Computed values

We ran r2SCAN + spin-orbit coupling on Ca$_{2}$InSbO$_{6}$ in C2/m and found that its SOC-induced valence-band spin splitting is 0.00 meV, its spin-splitting coefficient α$_{VB}$ is 0.00 eV Å, its conduction-band spin splitting is 0.00 meV and its SOC-induced spin-splitting parameter α (conduction band) is 0.00 eV Å.

We ran DFT (r2SCAN) on Sc$_{2}$FeAgC in P4/mmm and found that its (ρλ)_max (worst transport axis) is 24.9 ×10⁻¹⁶ Ω m².

When Bi2CoPdO6 in P21/c is calculated with r2SCAN+U, the mean atoms-in-molecules (AIM) basin volume for Bi is 16.7 Å³, the mean atoms-in-molecules (AIM) basin volume for Co is 8.9 Å³, the mean atoms-in-molecules (AIM) basin volume for Pd is 10.9 Å³ and the mean atoms-in-molecules (AIM) basin volume for O is 11.7 Å³.

When ZrTiAsP in P6$_{3}$mc is calculated with DFT (r2SCAN), the CIELAB lightness L* is 75, the CIELAB a* is 0.00, the CIE 1976 b* coordinate is 3 and the C*$_{ab}$ is 3.